We ran PBEsol on r2SCAN+rVV10 geometries on an unsupported 7-cation-layer (001) slab cleaved from ferroelectric o-HfO₂ (Pca21) (polar axis c, bare, faces named by its polarization as cut) (remark: not checked against measurements) and found that its parent bulk phase energy with the monoclinic (P21/c) bulk set to zero is 60.0 meV per cation.
When a substrate-free ZrO₂ film 6 cation layers thick, cut parallel to the (110) plane of the tetragonal P42/nmc crystal (indexed on a 3.6 × 3.6 × 5.2 Å cell, with 1 × (O added as a peroxide) on each face per 26 Å² cell) is calculated with LDA on r2SCAN+rVV10 geometries (remark: not checked against measurements), the parent bulk phase energy with the monoclinic (P21/c) bulk set to zero is 54.7 meV per cation.
We ran r2SCAN+rVV10 on an unsupported 6-cation-layer (001) slab cleaved from ferroelectric o-Hf₀.₅Zr₀.₅O₂ (Pca21) (polar axis c, Hf and Zr in alternate planes, with 2 × (O added as a peroxide) on each face per 26 Å² cell, faces named by its polarization as cut) (remark: not checked against measurements) and found that its parent bulk phase energy with the monoclinic (P21/c) bulk set to zero is 39.3 meV per cation.